PBEsol on HSE06 geometries predicts that the vacancy–vacancy complex (VO–VZr) in monoclinic zirconia (charge -1, spin 1/2, on the O site with 3 Zr at a mean 2.09 Å, about C1 symmetry, nucleus: Zr with 7 O at 2.06 to 2.26 Å, 2.22 Å from the atom with the most spin) (remark: this charge is never the stable one; the isotropic part is numerically unsure by about 3 MHz; the isotropic part lacks core polarization) has a ⁹¹Zr Fermi contact term A_iso of 10.1 MHz.